DFT (LDA) run on V₂AuC (space group R3̄m, no. 166) (remark: doubtful: it includes the strain energy of another functional's geometry) finished: formation enthalpy = -0.43 eV per atom
HSE06+D3(BJ) run on ordered FeTaTe₂.₅Se₀.₅ (space group Pm, no. 6) finished: formation enthalpy = -0.39 eV per atom
DFT-PBEsol run on LaRu₂B₂ (space group I4/mmm, no. 139) finished: formation enthalpy = -0.43 eV per atom
DFT (LDA) run on CsNa₂ScCl₆ (space group R3, no. 146) finished: formation enthalpy = -2.15 eV per atom
PET-MAD-S 1.6 (machine-learned potential) run on SrAg2S2 (space group P-3m1) finished: formation enthalpy = -1.08 eV per atom
DFT-PBEsol run on CuSbSe (space group Pmn2₁, no. 31) finished: formation enthalpy = -0.10 eV per atom
PET-OMAD-S (machine-learned potential) run on Mo3Rh (space group Pm-3n) finished: formation enthalpy = 0.00 eV per atom
DFT (LDA) run on WVS₂Se₂ (space group P6̄m2, no. 187) (remark: doubtful) finished: formation enthalpy = -0.87 eV per atom
RPA@r2SCAN run on ReTiB₂ (space group Amm2, no. 38) finished: formation enthalpy = -0.70 eV per atom
vdW-DF run on W₃Ta (space group R3̄m, no. 166) (remark: doubtful: it includes the strain energy of another functional's geometry) finished: formation enthalpy = -0.07 eV per atom
MACE-MPA-0 (machine-learned potential) run on Rb₂NaTcO₄ (space group I4̄, no. 82) finished: formation enthalpy = -1.67 eV per atom
DFT (r2SCAN) run on InB₄As₅ (space group Imm2, no. 44) finished: formation enthalpy = 0.04 eV per atom
hybrid DFT (HSE06) run on LuH2O2Cl (space group P21/m) finished: formation enthalpy = -2.17 eV per atom
DFT-PBEsol run on InAl₄NAs₄ (space group R3m, no. 160) finished: formation enthalpy = -0.34 eV per atom
DFT (LDA) run on ScHgZnAl (space group F4̄3m, no. 216) finished: formation enthalpy = -0.33 eV per atom
DFT-PBEsol run on Ti₂Ru (space group Cmcm, no. 63) finished: formation enthalpy = -0.53 eV per atom
r2SCAN-L run on ordered Mg₀.₂₅Zn₀.₇₅S (space group Amm2, no. 38) finished: formation enthalpy = -1.10 eV per atom
DFT (r2SCAN) run on ordered Ge₀.₅Si₀.₅NbSb (space group P4̄m2, no. 115) finished: formation enthalpy = -0.41 eV per atom
hybrid DFT (HSE06) run on Ta₂ZrWC₂ (space group P3m1, no. 156) (remark: doubtful: it includes the strain energy of another functional's geometry) finished: formation enthalpy = -0.59 eV per atom
r2SCAN+D3(BJ) run on Zr4Se7S (space group Cm) finished: formation enthalpy = -1.61 eV per atom
DFT-PBEsol run on YCu3As2 (space group P-3m1) finished: formation enthalpy = -0.51 eV per atom
hybrid DFT (HSE06) run on NbRuNiAl (space group I4̄m2, no. 119) finished: formation enthalpy = -0.58 eV per atom
PET-OMat-S (machine-learned potential) run on HfTa₃Nb₄ (space group P4/mmm, no. 123) finished: formation enthalpy = 0.04 eV per atom
PET-MAD-S 1.6 (machine-learned potential) run on Cd₃HgZn₃Te₇ (space group R3m, no. 160) finished: formation enthalpy = -0.51 eV per atom
DFT-PBEsol run on BaZnLa2O5 (space group Immm) finished: formation enthalpy = -2.83 eV per atom
DFT (LDA) run on Nb₄GaSi (space group I422, no. 97) (remark: doubtful: it includes the strain energy of another functional's geometry) finished: formation enthalpy = -0.43 eV per atom
LAK run on ordered Sn₀.₂₅Ge₀.₁₂₅Si₀.₆₂₅ (space group Pmm2, no. 25) (remark: doubtful: it includes the strain energy of another functional's geometry) finished: formation enthalpy = 0.13 eV per atom
DFT (r2SCAN) run on CsB2NbO6 (space group R-3m) finished: formation enthalpy = -2.69 eV per atom
optB88-vdW run on Hf₃NiN (space group Cmcm, no. 63) (remark: doubtful: it includes the strain energy of another functional's geometry) finished: formation enthalpy = -1.11 eV per atom
DFT (LDA) run on Hf₂PdTe₃Se₃ (space group R3, no. 146) (remark: doubtful: it includes the strain energy of another functional's geometry) finished: formation enthalpy = -0.76 eV per atom
RPA@r2SCAN run on LiNbRhIn (space group F4̄3m, no. 216) finished: formation enthalpy = -0.42 eV per atom
PET-MAD-S 1.6 (machine-learned potential) run on KRbNaInF₆ (space group F4̄3m, no. 216) finished: formation enthalpy = -3.03 eV per atom